Calculated properties

C26H16N4O4 [P-1] was studied in r2SCAN+rVV10, where its C 2p orbital occupancy per atom equals 2.6, its occupied C 2p band center relative to the valence band maximum equals -4.93 eV, its H 1s orbital occupancy per atom equals 0.7, its occupied H 1s band center relative to the valence band maximum equals -5.44 eV, its O 2p orbital occupancy per atom equals 4.6 and its occupied O 2p band center relative to the valence band maximum equals -3.20 eV. Within r²SCAN, Pt5Zr3 [P4/mmm] is found to have a Zr 4d orbital occupancy per atom of 2.9, a centroid of the occupied Zr 4d PDOS (EF = 0) of -3.06 eV, a Pt 5d orbital occupancy per atom of 8.9 and a centroid of the occupied Pt 5d PDOS (EF = 0) of -3.44 eV. In2Pt2Sr [P2_1/m] was studied in r²SCAN, where its Pt 5d orbital occupancy per atom equals 9.2, its centroid of the occupied Pt 5d PDOS (EF = 0) equals -3.08 eV, its In 5s orbital occupancy per atom equals 1.3, its centroid of the occupied In 5s PDOS (EF = 0) equals -5.78 eV, its In 5p orbital occupancy per atom equals 2.2 and its centroid of the occupied In 5p PDOS (EF = 0) equals -3.03 eV. Within r²SCAN, In2Ti6O [Fm-3m] is found to have a Ti 3d orbital occupancy per atom of 2.9, an occupied Ti 3d band center relative to the valence band maximum of -1.12 eV, an In 5s orbital occupancy per atom of 1.2, an occupied In 5s band center relative to the valence band maximum of -6.45 eV, an In 5p orbital occupancy per atom of 2.7 and an occupied In 5p band center relative to the valence band maximum of -2.41 eV. NiPdAg [P4/nmm] was studied in r²SCAN, where its Ni 3d orbital occupancy per atom equals 8.8, its centroid of the occupied Ni 3d PDOS (EF = 0) equals -1.98 eV, its Pd 4d orbital occupancy per atom equals 9.4, its centroid of the occupied Pd 4d PDOS (EF = 0) equals -2.66 eV, its Ag 4d orbital occupancy per atom equals 9.9 and its centroid of the occupied Ag 4d PDOS (EF = 0) equals -4.62 eV. Th3PuO8 [R-3m] was studied in r2SCAN+U, where its Pu 5f orbital occupancy per atom equals 4.7, its occupied Pu 5f band center relative to the valence band maximum equals -1.28 eV, its O 2p orbital occupancy per atom equals 4.7 and its occupied O 2p band center relative to the valence band maximum equals -2.35 eV. Ba2CmReO6 [Fm-3m] was studied in r²SCAN, where its Ba 5p orbital occupancy per atom equals 5.9, its centroid of the occupied Ba 5p PDOS (EF = 0) equals -13.45 eV, its Cm 6d orbital occupancy per atom equals 1.3, its occupied Cm 6d band center relative to the Fermi level equals -4.81 eV, its Cm 5f orbital occupancy per atom equals 7.2 and its occupied Cm 5f band center relative to the Fermi level equals -2.08 eV. GaAu4Y5 [P4/mmm] was studied in r²SCAN, where its Y 4d orbital occupancy per atom equals 2.1, its centroid of the occupied Y 4d PDOS (EF = 0) equals -2.57 eV, its Au 5d orbital occupancy per atom equals 9.6, its centroid of the occupied Au 5d PDOS (EF = 0) equals -5.06 eV, its Ga 4s orbital occupancy per atom equals 1.2 and its centroid of the occupied Ga 4s PDOS (EF = 0) equals -6.40 eV. Ag2AuSn2 [P-1] was studied in r²SCAN, where its Sn 5p orbital occupancy per atom equals 2.8 and its centroid of the occupied Sn 5p PDOS (EF = 0) equals -3.26 eV. Within r²SCAN, Pu3Mn2N6 [I4/mmm] is found to have a N 2p orbital occupancy per atom of 3.9 and a centroid of the occupied N 2p PDOS (EF = 0) of -3.83 eV. Al2PdIrNi2Ti2 [P-4m2] was studied in r²SCAN, where its Pd 4d orbital occupancy per atom equals 9.2, its centroid of the occupied Pd 4d PDOS (EF = 0) equals -4.46 eV, its Al 3p orbital occupancy per atom equals 2.6 and its centroid of the occupied Al 3p PDOS (EF = 0) equals -3.89 eV. AlMgSc [P6_3/mmc] was studied in r²SCAN, where its Sc 3d orbital occupancy per atom equals 2.1, its centroid of the occupied Sc 3d PDOS (EF = 0) equals -1.47 eV, its Al 3p orbital occupancy per atom equals 3.0 and its centroid of the occupied Al 3p PDOS (EF = 0) equals -2.09 eV. AgPd3Ca4 [Pmm2] was studied in r²SCAN, where its Pd 4d orbital occupancy per atom equals 9.7, its centroid of the occupied Pd 4d PDOS (EF = 0) equals -2.70 eV, its Ag 4d orbital occupancy per atom equals 9.9 and its centroid of the occupied Ag 4d PDOS (EF = 0) equals -5.32 eV. Within r²SCAN, Zr6BSb2 [P-62m] is found to have a Zr 4d orbital occupancy per atom of 3.1, a centroid of the occupied Zr 4d PDOS (EF = 0) of -1.80 eV, a B 2p orbital occupancy per atom of 2.6, a centroid of the occupied B 2p PDOS (EF = 0) of -2.30 eV, a Sb 5s orbital occupancy per atom of 1.4 and a centroid of the occupied Sb 5s PDOS (EF = 0) of -10.35 eV. TaNiAl [Imma] was studied in r²SCAN, where its Ta 5d orbital occupancy per atom equals 4.1, its centroid of the occupied Ta 5d PDOS (EF = 0) equals -2.05 eV, its Ni 3d orbital occupancy per atom equals 8.8, its centroid of the occupied Ni 3d PDOS (EF = 0) equals -2.36 eV, its Al 3p orbital occupancy per atom equals 2.5 and its centroid of the occupied Al 3p PDOS (EF = 0) equals -3.71 eV. Within r²SCAN, SrYIn2 [P4/mmm] is found to have an Y 4d orbital occupancy per atom of 2.1, a centroid of the occupied Y 4d PDOS (EF = 0) of -2.04 eV, an In 5s orbital occupancy per atom of 1.4, a centroid of the occupied In 5s PDOS (EF = 0) of -5.51 eV, an In 5p orbital occupancy per atom of 2.5 and a centroid of the occupied In 5p PDOS (EF = 0) of -1.77 eV. SnAg2BaTeS3 [P1] was studied in r2SCAN+rVV10, where its Ag 4d orbital occupancy per atom equals 9.8, its occupied Ag 4d band center relative to the valence band maximum equals -4.21 eV, its Ba 5p orbital occupancy per atom equals 6.0, its occupied Ba 5p band center relative to the valence band maximum equals -13.64 eV, its Sn 5s orbital occupancy per atom equals 1.2 and its occupied Sn 5s band center relative to the valence band maximum equals -9.33 eV. MnSrBaTe3 [Pnma] was studied in r2SCAN+rVV10, where its Ba 5p orbital occupancy per atom equals 6.0, its occupied Ba 5p band center relative to the valence band maximum equals -13.19 eV, its Mn 3d orbital occupancy per atom equals 5.4, its occupied Mn 3d band center relative to the valence band maximum equals -2.93 eV, its Te 5s orbital occupancy per atom equals 1.8 and its occupied Te 5s band center relative to the valence band maximum equals -10.28 eV. Within r²SCAN, Ba4GeSb [C2/c] is found to have a Sb 5s orbital occupancy per atom of 1.8, a centroid of the occupied Sb 5s PDOS (EF = 0) of -8.99 eV, a Sb 5p orbital occupancy per atom of 4.9 and a centroid of the occupied Sb 5p PDOS (EF = 0) of -2.25 eV. ScPS [Pnma] was studied in r²SCAN, where its Sc 3d orbital occupancy per atom equals 1.8, its P 3p orbital occupancy per atom equals 3.5, its S 3p orbital occupancy per atom equals 4.7 and its centroid of the occupied S 3p PDOS (EF = 0) equals -3.47 eV. Within r²SCAN, ZnPt2Co [P4/mmm] is found to have a Co 3d orbital occupancy per atom of 7.6, a centroid of the occupied Co 3d PDOS (EF = 0) of -2.74 eV, a Pt 5d orbital occupancy per atom of 9.2, a centroid of the occupied Pt 5d PDOS (EF = 0) of -3.55 eV, a Zn 3d orbital occupancy per atom of 10 and a centroid of the occupied Zn 3d PDOS (EF = 0) of -7.44 eV. Rb2RhI6O18 [R-3] was studied in r²SCAN, where its Rb 4p orbital occupancy per atom equals 6.0, its occupied Rb 4p band center relative to the valence band maximum equals -8.55 eV, its Rh 4d orbital occupancy per atom equals 6.9, its occupied Rh 4d band center relative to the valence band maximum equals -3.06 eV, its I 5p orbital occupancy per atom equals 2.2 and its occupied I 5p band center relative to the valence band maximum equals -5.41 eV. Within r²SCAN, CuPdTi [I4mm] is found to have a Ti 3d orbital occupancy per atom of 2.8, a centroid of the occupied Ti 3d PDOS (EF = 0) of -2.30 eV, a Pd 4d orbital occupancy per atom of 9.2, a centroid of the occupied Pd 4d PDOS (EF = 0) of -3.83 eV, a Cu 3d orbital occupancy per atom of 9.7 and a centroid of the occupied Cu 3d PDOS (EF = 0) of -3.34 eV. Within r²SCAN, Ga5CoEr [P4/mmm] is found to have an Er 5d orbital occupancy per atom of 2.6, a centroid of the occupied Er 5d PDOS (EF = 0) of -3.11 eV, a Co 3d orbital occupancy per atom of 8.0, a centroid of the occupied Co 3d PDOS (EF = 0) of -1.85 eV, a Ga 4s orbital occupancy per atom of 1.1 and a centroid of the occupied Ga 4s PDOS (EF = 0) of -6.68 eV. Na2LiPdF6 [P21/c] was studied in r²SCAN, where its Pd 4d orbital occupancy per atom equals 7.9, its occupied Pd 4d band center relative to the valence band maximum equals -3.27 eV, its F 2p orbital occupancy per atom equals 5.7 and its occupied F 2p band center relative to the valence band maximum equals -3.84 eV. In2Pt2RhY3Ge [Amm2] was studied in r²SCAN, where its In 5s orbital occupancy per atom equals 1.1, its centroid of the occupied In 5s PDOS (EF = 0) equals -5.94 eV, its In 5p orbital occupancy per atom equals 2.2, its centroid of the occupied In 5p PDOS (EF = 0) equals -2.59 eV, its Ge 4s orbital occupancy per atom equals 1.4 and its centroid of the occupied Ge 4s PDOS (EF = 0) equals -9.00 eV. Within r2SCAN+rVV10, ZrHg3Se2Br6 [P-3m1] is found to have a Hg 5d orbital occupancy per atom of 9.9, an occupied Hg 5d band center relative to the valence band maximum of -5.86 eV, a Zr 4d orbital occupancy per atom of 2.5, a Se 4p orbital occupancy per atom of 4.6, an occupied Se 4p band center relative to the valence band maximum of -2.09 eV and a Br 4p orbital occupancy per atom of 5.5. Within r²SCAN, Ga2Nb [Pnma] is found to have a Nb 4d orbital occupancy per atom of 4.5, a centroid of the occupied Nb 4d PDOS (EF = 0) of -2.47 eV, a Ga 4s orbital occupancy per atom of 1.0, a centroid of the occupied Ga 4s PDOS (EF = 0) of -7.03 eV, a Ga 4p orbital occupancy per atom of 2.0 and a centroid of the occupied Ga 4p PDOS (EF = 0) of -3.90 eV. Within r2SCAN+rVV10, Cd2ZnTe3 [Cc] is found to have a Cd 4d orbital occupancy per atom of 10, an occupied Cd 4d band center relative to the valence band maximum of -8.37 eV, a Zn 3d orbital occupancy per atom of 10, an occupied Zn 3d band center relative to the valence band maximum of -6.77 eV, a Te 5s orbital occupancy per atom of 1.9 and an occupied Te 5s band center relative to the valence band maximum of -10.92 eV. Ga2CuTi [P4/mmm] was studied in r²SCAN, where its Ga 4p orbital occupancy per atom equals 2.4 and its centroid of the occupied Ga 4p PDOS (EF = 0) equals -3.72 eV. Within r²SCAN, Al4Y4O11 [P1] is found to have an Y 4d orbital occupancy per atom of 1.3, an occupied Y 4d band center relative to the valence band maximum of -5.63 eV, an Al 3p orbital occupancy per atom of 0.8, an occupied Al 3p band center relative to the valence band maximum of -6.33 eV, an O 2p orbital occupancy per atom of 5.1 and an occupied O 2p band center relative to the valence band maximum of -5.64 eV. Ga3AcSr [Cmcm] was studied in r²SCAN, where its Ac 6d orbital occupancy per atom equals 2.0, its centroid of the occupied Ac 6d PDOS (EF = 0) equals -2.12 eV, its Ac 5f orbital occupancy per atom equals 0.3, its centroid of the occupied Ac 5f PDOS (EF = 0) equals -2.81 eV, its Ga 4s orbital occupancy per atom equals 1.1 and its centroid of the occupied Ga 4s PDOS (EF = 0) equals -6.18 eV.